PbBi2O4 (P2_1, no. 4)
functional: optB86b-vdW
calculated difference between the minimum direct gap and the fundamental band gap of the freestanding monolayer: 0.05 eV
single-layer E_vac − E_VBM (E_vac − EF for a metal): 4.42 eV
ΔE_vac across an isolated layer: 0.00 eV
calculated band gap increase from bulk to freestanding monolayer: 0.13 eV
net sheet magnetisation of a free-standing layer: 0 μB per nm²

Ga3Te2S (Cm, no. 8)
functional: optB86b-vdW
calculated difference between the minimum direct gap and the fundamental band gap of the freestanding monolayer: 0.17 eV
single-layer E_vac − E_VBM (E_vac − EF for a metal): 5.71 eV
ΔE_vac across an isolated layer: 0.00 eV
calculated band gap increase from bulk to freestanding monolayer: 1.16 eV
net sheet magnetisation of a free-standing layer: 0 μB per nm²

SrSn2As2 (R-3m)
functional: rev-vdW-DF2
calculated difference between the minimum direct gap and the fundamental band gap of the freestanding monolayer: 0.00 eV
single-layer E_vac − E_VBM (E_vac − EF for a metal): 4.57 eV
ΔE_vac across an isolated layer: 0.00 eV
calculated band gap increase from bulk to freestanding monolayer: 0.99 eV
net sheet magnetisation of a free-standing layer: 0 μB per nm²

Bi2Te3 (P-31c, no. 163)
functional: r²SCAN+D4
calculated difference between the minimum direct gap and the fundamental band gap of the freestanding monolayer: 0.21 eV
single-layer E_vac − E_VBM (E_vac − EF for a metal): 5.62 eV
ΔE_vac across an isolated layer: 0.00 eV
calculated band gap increase from bulk to freestanding monolayer: 0.31 eV
net sheet magnetisation of a free-standing layer: 0 μB per nm²

ErCl2 (P63/mmc)
functional: vdW-DF-cx
remark: 4f levels left out
calculated difference between the minimum direct gap and the fundamental band gap of the freestanding monolayer: 1.12 eV
single-layer E_vac − E_VBM (E_vac − EF for a metal): 4.43 eV
ΔE_vac across an isolated layer: 0.00 eV
calculated band gap increase from bulk to freestanding monolayer: 0.07 eV
exfoliation energy (E_exf): 15.0 meV Å⁻²

GeS (P6_3mc, no. 186)
functional: optB86b-vdW
calculated difference between the minimum direct gap and the fundamental band gap of the freestanding monolayer: 0.21 eV
single-layer E_vac − E_VBM (E_vac − EF for a metal): 6.36 eV
ΔE_vac across an isolated layer: 0.68 eV
calculated band gap increase from bulk to freestanding monolayer: 2.32 eV
net sheet magnetisation of a free-standing layer: 0 μB per nm²

CaSb2Te4 (R-3m)
functional: r²SCAN+rVV10
calculated difference between the minimum direct gap and the fundamental band gap of the freestanding monolayer: 0.18 eV
single-layer E_vac − E_VBM (E_vac − EF for a metal): 5.28 eV
ΔE_vac across an isolated layer: 0.00 eV
calculated band gap increase from bulk to freestanding monolayer: 0.52 eV
net sheet magnetisation of a free-standing layer: 0 μB per nm²

BiSbS4 (Cmc2_1, no. 36)
functional: vdW-DF-cx
calculated difference between the minimum direct gap and the fundamental band gap of the freestanding monolayer: 0.27 eV
single-layer E_vac − E_VBM (E_vac − EF for a metal): 5.59 eV
ΔE_vac across an isolated layer: 0.23 eV
calculated band gap increase from bulk to freestanding monolayer: 0.46 eV
net sheet magnetisation of a free-standing layer: 0 μB per nm²

2H-VSe2 (P63/mmc)
functional: r²SCAN+rVV10
calculated difference between the minimum direct gap and the fundamental band gap of the freestanding monolayer: 0.00 eV
single-layer E_vac − E_VBM (E_vac − EF for a metal): 5.93 eV
ΔE_vac across an isolated layer: 0.00 eV
calculated band gap increase from bulk to freestanding monolayer: 0.28 eV
net sheet magnetisation of a free-standing layer: 10.4 μB per nm²

Tl2Ge3S4 (P-3m1, no. 164), orbitals: Ge S Tl
functional: r²SCAN+rVV10
calculated difference between the minimum direct gap and the fundamental band gap of the freestanding monolayer: 0.19 eV
single-layer E_vac − E_VBM (E_vac − EF for a metal): 3.62 eV
ΔE_vac across an isolated layer: 0.00 eV
calculated band gap increase from bulk to freestanding monolayer: 0.35 eV
net sheet magnetisation of a free-standing layer: 0 μB per nm²